First-principles data

formula; case; functional; remark; result
am-InGaZnO4; "In atom (with a share of the trapped electrons; neighbours O at 2.11, 2.15, 2.18, 2.35 and 2.38 Å; nearest metal Zn at 2.71 Å; 1.97 Å from the defect) at an O vacancy (charge 0; the missing O was bonded to 3 In and 1 Zn; nearest metals Zn at 1.6 Å, In at 2.0 Å, In at 2.3 Å, In at 2.5 Å and Zn at 3.0 Å)"; HSE06 ΔSCF on r²SCAN geometries; "not checked against measurements; a learned potential made the glass"; core-electron binding energy shift ΔCEBE of In 3d from the In mean in the defect-free film -0.52 eV
Ta(NH3)I4_ads → Ta(NH2)(HI)I3_ads on TaN(10-11) (ε phase, N surface termination); -; r²SCAN+rVV10//rev-vdW-DF2; "the same calculation in rev-vdW-DF2 missed its lab check; only an estimate, as no saddle converged"; barrier height from the adsorbed reactant to the transition state 2.11 eV